DFT results

Task: estimate the r2SCAN with half a core hole result for an O atom (of a hydroxyl; neighbours In at 2.18 Å (which has 5 O), In at 2.20 Å (6 O); H at 0.970 Å; 0.97 Å from the defect) at interstitial H (charge +1; as a hydroxyl; nearest metals In at 2.6 Å, In at 2.6 Å, Ga at 2.8 Å, Zn at 3.4 Å and In at 3.5 Å) in amorphous InGaZnO4 of low density (4.75 g/cm³) (remark: such values missed their lab check; a learned potential made the glass).
Answer: ΔE_onset (O K-edge XAS, relative to the same atom without the defect) 2.77 eV and defect-induced shift of the same atom's O K-edge absorption centroid 2.06 eV